Computed values

compound & symmetry & method & result \\
\hline
C$_{14}$H$_{16}$CuN$_{2}$O$_{6}$ & #14 & r²SCAN+rVV10 & nearest-neighbour bond length d(H–O) 0.98 angstrom; nearest-neighbour bond length d(H–C) 1.08 angstrom; nearest-neighbour bond length d(C–O) 1.25 angstrom; nearest-neighbour bond length d(N–C) 1.34 angstrom; nearest-neighbour spacing d(C–C) 1.38 angstrom; nearest-neighbour bond length d(N–Cu) 2.00 angstrom \\
O$_{6}$RaRu$_{2}$ & #162 & r2SCAN & highest spin moment in any atom-centred sphere 1.38 Bohr magnetons \\
RhSnTe & #14 & r2SCAN & V/N 23 Å³/atom \\
AtTe$_{4}$V & #2 & r²SCAN+rVV10 & magnetic moment per atom 0.0 μ_B/atom \\
AsBe$_{2}$Cs$_{2}$P & #8 & r²SCAN+rVV10 & As-site V$_{zz}$ 4.11 ×10²¹ V/m²; EFG asymmetry parameter η at the As site 0.77; abs(C$_{Q}$) for As 30.9 MHz; highest nuclear quadrupole resonance frequency of arsenic 16.9 MHz; P-site V$_{zz}$ 1.96 ×10²¹ V/m²; EFG asymmetry parameter η at the P site 0.45 \\
As$_{2}$HfLa & #166 & r2SCAN & C$_{abs}$/V of a small sphere in water (400–700 nm) 12 μm²/μm³; C$_{abs}$/V of a small sphere in water (700–1350 nm) 12 μm²/μm³ \\
spinel CrGeLiO$_{4}$ & #74 & r²SCAN+U & average QTAIM charge of Li 0.90 e; average QTAIM charge of Cr 1.85 e; average QTAIM charge of Ge 2.48 e; average QTAIM charge of O -1.31 e \\
B$_{2}$O$_{6}$SrY & #148 & r2SCAN & Bader volume averaged over Sr sites 17.3 Å^3; Bader volume averaged over Y sites 12.5 Å^3; Bader volume averaged over B sites 1.6 Å^3; Bader volume averaged over O sites 16.7 Å^3 \\
CaIO$_{4}$Re & #12 & r²SCAN+rVV10 & V/N 24 Å³/atom \\
NiPRh & #189 & r2SCAN & average QTAIM charge of Ni 0.21 e; average QTAIM charge of Rh 0.02 e; average QTAIM charge of P -0.23 e \\
GdO$_{2}$Os$_{2}$P$_{2}$Pr & #99 & r2SCAN & Gd spin moment magnitude (with SOC, without Pr 4f moments) 6.83 Bohr magnetons \\
Ba3SrP2N6 & P-3m1 & HSE06 & calculated band-gap energy 1.7 eV \\
NaNiIrF6 & P-31c & r²SCAN+U shifted to the HSE06 gap & photon energy hν at the 1 per micron onset of direct absorption 4.65 eV; calculated absorption edge offset above E$_{g}$ 0.18 eV; photon energy hν at the 10 per micron onset of direct absorption 7.42 eV; linear absorption coefficient (direct transitions, 589 nm) 0.00 per μm; theoretical maximum power conversion efficiency of a 0.5 μm thick solar cell from direct absorption 0.0 % \\
Ca$_{2}$O$_{4}$Ti & #14 & r2SCAN & hole effective mass at 2 degrees from the crystallographic a direction 3.0 mₑ; m*$_{h}$,b 15 mₑ; hole effective mass at 2° from the normal to the ab plane 20 mₑ \\
N$_{3}$NbTi$_{2}$ & #71 & r2SCAN & absorptive part of the interband relative permittivity at 0.5 eV 129; absorptive part of the interband relative permittivity at 0.75 eV 52; absorptive part of the interband relative permittivity at 1 eV 21; absorptive part of the interband relative permittivity at 1.25 eV 12; absorptive part of the interband relative permittivity at 1.5 eV 8.1; absorptive part of the interband relative permittivity at 2 eV 3.8 \\
Ti5ON4 & Immm & r2SCAN & Re(ε) at 633 nm -12; imaginary part of the dielectric function at 633 nm 4.3 \\
Au$_{3}$CsNa$_{2}$Sb$_{2}$ & #166 & r²SCAN+rVV10 & average QTAIM charge of Cs 0.68 e; average QTAIM charge of Na 0.84 e; average QTAIM charge of Au -0.52 e; average QTAIM charge of Sb -0.40 e \\
IrLaSn$_{2}$ & #63 & r2SCAN & electronic density of states N(E$_{F}$) with SO coupling 0.33 per eV per atom \\
Co$_{6}$Nb$_{3}$Ta$_{4}$ & #166 & r2SCAN & mean Co spin moment together with the spin it induces in its surroundings 0.82 Bohr magnetons \\
C$_{4}$H$_{10}$Bi & #14 & r²SCAN+rVV10 & m$_{e}$* at 2° from c 0.72 mₑ; electron effective mass along [010] 1.3 mₑ; m$_{e}$* at 2° from the (100) plane normal 12 mₑ \\
AcIn$_{2}$PuTe$_{4}$ & #10 & HSE06 & calculated smallest valence-to-conduction band separation at the same k-point 0.96 eV \\
Cu$_{4}$Ga$_{4}$Hf$_{3}$ & #71 & r2SCAN & electronic density of states N(E$_{F}$) with SO coupling 0.29 per eV per atom \\
HfPd8In2 & C2/m & r2SCAN & nearest-neighbour bond length d(Pd–In) 2.71 angstrom; nearest-neighbour bond length d(Hf–Pd) 2.75 angstrom; nearest-neighbour spacing d(Pd–Pd) 2.76 angstrom \\
C$_{9}$H$_{11}$ClCu$_{2}$O$_{10}$ & #63 & r²SCAN+rVV10 & average QTAIM charge of Cu 1.28 e; average QTAIM charge of H 0.48 e; average QTAIM charge of C 0.55 e; average QTAIM charge of O -1.21 e; average QTAIM charge of Cl -0.74 e \\
C14H14Cl2CuN2O & P21 & r²SCAN+rVV10 & magnetic moment per atom 0.0 μ_B/atom \\
MnOCl & P21/m & r²SCAN+U+rVV10 shifted to the HSE06 gap & n at 589 nm along the indicatrix axis 33° from the crystallographic c axis 1.94; real part of the refractive index at 589 nm with the electric field 40° off the a axis 2.41; n$_{b}$(589 nm) 2.44 \\
Cl$_{2}$IMnTl & #11 & r²SCAN+U+rVV10 & spacing between the uppermost valence band and the next one of like spin 0.00 eV \\
C4H8N10O6 & P21/c & r²SCAN+rVV10 & effective hole mass m$_{h}$ parallel to [101] 2.7 mₑ; m*$_{h}$,b 8.3 mₑ \\
KFeCl2F & P4/mmm & r²SCAN+U shifted to the HSE06 gap & ordinary refractive index at 589 nm 1.75; index of refraction along c at a wavelength of 589 nm 1.66 \\
Hf$_{2}$NSn$_{2}$Y$_{2}$ & #139 & r2SCAN & average interband contribution to Im(ε) in the 800–2500 nm range 26 \\
InRu$_{2}$Zr & #123 & r2SCAN & DOS at E$_{F}$ 0.55 per eV per atom \\
O$_{3}$VY & #74 & r²SCAN + spin-orbit coupling & magnetocrystalline anisotropy K 0.080 MJ/m³; E$_{MCA}$ 0.029 meV per magnetic atom \\